First-principles data

4H-silicon carbide, Cl dopant on a C site neighboring a Ti dopant on a Si site (Cl_C–Ti_Si), 4H polytype, charge +2, spin 1/2, on the quasi-cubic site of C and the quasi-cubic site of Si, about Cs symmetry, nucleus: Cl with 3 Si at 2.28 to 2.31 Å and 1 Ti at 2.42 Å, part of the defect, 2.42 Å from the atom with the most spin by DFT-HSE06 (remark: rough, as it's sensitive to the k-mesh; the isotropic part lacks core polarization; in a test radical the isotropic part was over 25% off the all-electron value) → chlorine-35 hyperfine interaction principal value closest to zero -6.83 MHz, intermediate-magnitude principal value of the ³⁵Cl hyperfine tensor -7.15 MHz, ³⁵Cl HFC tensor principal component (largest in magnitude) -8.21 MHz
alpha-aluminum oxide, Cl dopant on an O site neighboring an O self-interstitial (Cl_O–O_i), charge 0, spin 1/2, about C1 symmetry, nucleus: Cl with 4 Al at 2.16 to 2.31 Å, part of the defect, 3.12 Å from the atom with the most spin by DFT-HSE06 (remark: this charge is never the stable one; the isotropic part lacks core polarization; in a test radical the isotropic part was over 25% off the all-electron value) → chlorine-35 hyperfine interaction principal value closest to zero -2.55 MHz, intermediate-magnitude principal value of the ³⁵Cl hyperfine tensor -2.91 MHz, ³⁵Cl HFC tensor principal component (largest in magnitude) -3.07 MHz